| formula | symmetry | case | functional | remark | result |
|---|---|---|---|---|---|
| wurtzite GaN | P63mc | Sr on Ga's site, net spin 1 μB at charge 0 and 0 μB at charge -1 | r²SCAN | such energies were too low in their lab check | vertical PL energy, conduction band electron captured by the defect at q = 0 1.54 eV; vertical photoionisation energy for electron release from charge state -1 2.27 eV; vertical photoluminescence energy for hole capture at charge -1 0.09 eV; Franck-Condon photoionization energy for hole release from charge 0 0.82 eV |
| hydroxylated (-111) surface of monoclinic HfO2 with 2.3 terminal OH/nm² and 2.3 bridging OH/nm² | - | band of the O-H stretch of weakly hydrogen-bonded OH bonded to Hf (one mode per cell) at the reacting site after the step Mo(CO)6 → Mo(CO)5* + CO, simulation cell of 1.3 nm² | rev-vdW-DF2 | the product may have lower forms | average length of the bonds undergoing the stretching vibration 0.973 angstrom |
| Si(100)-(2×1) with one OH and one H on each dimer (OH all on the same side of the row) and adsorbed CH4 | - | non-dissociative adsorption, θ = 0.85 nm⁻² | rev-vdW-DF2//r2SCAN+rVV10 | not checked against measurements | binding energy to the surface (negative if bound) -0.12 eV |
| isolated neutral Si–Co atom pair | - | head-on impact, CM-frame energies, lowest electronic state obtained | scalar-relativistic ωB97M-V | not checked against measurements | distance of closest approach r0 at E = 1000 eV 0.4535 angstrom; distance of closest approach r0 at E = 3000 eV 0.3005 angstrom |
| low-density amorphous InGaZnO4 (4.75 g/cm³) | - | O atom (bonded to 2 Ga and 1 Zn; 3.61 Å from the defect) at an O vacancy holding one H (charge -1; as H on metal; the missing O was bonded to 2 In and 1 Zn; nearest metals In at 2.1 Å, In at 2.1 Å, Zn at 2.2 Å, Zn at 2.7 Å and Zn at 3.6 Å) | LAK on r2SCAN geometries | such values missed their lab check; a learned potential made the glass; metals trap two of the electrons, and in HSE06 such forms are almost never as stable as charge +1 | C_Q(¹⁷O) -4.55 MHz |
| F interstitial in amorphous In-Zn-O (In:Zn = 5:1) | - | site occupied as fluoride at defect charge -1, F shared by two In cations 2.16 and 2.20 Å away, electron chemical potential at the CBM, ½F2 reference state | r²SCAN | a learned potential made the glass; not checked against measurements; one site in one model | energy required to form the defect in charge state -1 -3.03 eV |
| gaseous [TaCl5]2 | - | - | PBE0-D3(BJ) | - | shortest Ta-Cl bond in the coordination sphere of the central atom 2.259 angstrom; maximum Ta-Cl distance between the central atom and its ligands 2.550 angstrom; IAO charge on the central Ta 1.26 e; net Bader charge on the Ta center 2.64 e; interatomic distance between the two central atoms 3.955 angstrom |
| the gas-phase dissociative electron attachment e⁻ + SeBr4 → SeBr3⁻ + Br | - | - | PBE0-D3(BJ)//ωB97X-D3(BJ) | not checked against measurements | thermodynamic energy threshold E_thr at 0 K -2.51 eV |
| reactant complex of the gas-phase oxidative addition Rh(acac) + H2O → RhH(acac)(OH) | - | triplet; acac: acetylacetonate | PBE0-D3(BJ)//ωB97X-D3(BJ) | not checked against measurements; a ground state's spin is unsure | H_rel (298 K, separated reactants as zero) -59.6 kJ/mol |
| dissociative electron attachment to gas-phase V(SiH3)Cl3 yielding Cl⁻ and V(SiH3)Cl2 | - | - | ωB97M-V//ωB97X-D3(BJ) | not checked against measurements; unsure, as CCSD(T) disagrees | thermodynamic energy threshold E_thr at 0 K -0.25 eV |
| m-zirconia | - | O self-interstitial, defect charge 0, O site with CN = 3, host d(O–Zr) = 2.05–2.16 Å | r²SCAN | such values missed their lab check | initial-state chemical shift of the oxygen 1s binding energy for one atom 0.0 Å from the centre of the defect, referenced to the perfect lattice 2.29 eV; initial-state chemical shift of the oxygen 1s binding energy for one atom 1.5 Å from the centre of the defect, referenced to the perfect lattice 2.57 eV; initial-state chemical shift of the oxygen 1s binding energy for one atom 2.5 Å from the centre of the defect, referenced to the perfect lattice -0.09 eV; O 1s binding energy shift from the defect-free crystal in the initial-state approximation, for one atom 2.6 Å from the defect centre (lower value of 2 site types at this distance) -0.06 eV; initial-state ΔEB(O 1s) w.r.t. perfect crystal (one atom at r = 2.6 Å from defect center, higher-valued of 2 site types at this r) 0.06 eV; O 1s binding energy shift from the defect-free crystal in the initial-state approximation, for one atom 2.7 Å from the defect centre (lower value of 2 site types at this distance) 0.00 eV |
| reaction Ni(Me-amd)2* → Ni(Me-amd)* + Me-amd* on Ni-terminated δ-Ni2Si(100) (axes b < a < c) precovered with 6.4 CH3 per nm² | - | 1.57 nm² cell, Me-amd: N,N'-dimethylacetamidinate | rev-vdW-DF2 | this method missed its lab check on clean surfaces' barriers; the barrier may be too high, as the path starts above the reactants' lowest state; the saddle has no imaginary mode on a rigid slab; the surface itself rearranges; the layer rearranges into a higher form than its reference, and a lower one may exist; DFT didn't follow the whole path; the saddle is mainly another motion than the bond's breaking | TS energy vs. gas-phase reactant -0.97 eV |
| tungsten | Im-3m, cubic | P randomly substituted for W, defect-to-lattice-site ratio 12.0:100, frozen ions, orientationally averaged | LDA + Kubo-Greenwood on PBEsol geometries | not checked against measurements; spin-orbit coupling, which is left out, would probably raise it | residual electrical resistivity 101 micro-ohm cm; residual resistivity per unit defect concentration 8.4 μΩ cm per % of sites |
| R3m InGaZnO4 with 25% of the In atoms replaced by W (3.1×10²¹ cm⁻³) | - | Ga/Zn layer-ordered crystal, periodic neutral dopants, pristine r2SCAN cell, no SOC | r²SCAN | not checked against measurements; dopant states pin the Fermi level, so the carrier count is an estimate | mean energy of the minority-spin W d level in the conduction band (above the valence band edge) 5.11 eV; bottom of the minority-spin W d level in the conduction band (above the valence band edge) 4.42 eV; top of the minority-spin W d level in the conduction band (above the valence band edge) 5.72 eV; fractional occupation of the conduction-band W d level in the minority spin channel 0.0 %; share on W of the minority-spin W d level in the conduction band 56 % |
| amorphous SiO2 with 4.1 Si-CH3 groups/nm² | - | C atom (bonded to 3 H and C; one of 3 alike) of intact adsorbed AlEt3, adsorbed at an areal density of 0.69/nm² | HSE06 ΔSCF on r2SCAN+rVV10 geometries | its lab check passed, but had no case like this; one small patch, and a learned potential made the glass; at best metastable, as a reacted form is lower | binding energy Eb of the carbon 1s level with respect to the vacuum level of the surface without adsorbates (calibrated to one measured line) 288.82 eV |
| zinc-blende GaP | F-43m | Cd on Ga's site next to interstitial H, charge 0, C3v symmetry, local vibrational mode: the highest of 4, mainly a stretch of P-H | r²SCAN | - | fraction of the mode's kinetic energy localized on the defect's H atom 0.98; kinetic energy fraction of the mode localized on a P neighbor at 1.40 Å from the defect H 0.02; angular deviation from ⟨111⟩ of the motion of the hydrogen atom in the defect 0 degrees |